hybrid DFT (HSE06) run on Ru5Rh [C2/m], (001) surface, 8.5 Å film finished: work function φ = 4.97 eV